formula & system & functional & remark & ground-state q_Bader(Zn) [e] & q_Bader(Zn) with the core hole (hole charge included) [e] \\
\hline
fluorinated ZnO(10-10) surface of wurtzite, 11.9 F per nm² & surface Zn atom (bonded to 2 O and 2 F, and to O of the adsorbate; 2.6 Å below the adsorbate-free surface's top heavy atom) beside intact adsorbed acetic acid, surface coverage 0.75 nm⁻² & r2SCAN on r2SCAN+rVV10 geometries & the surface is metastable, as it has a lower form & 1.37 & 1.98 \\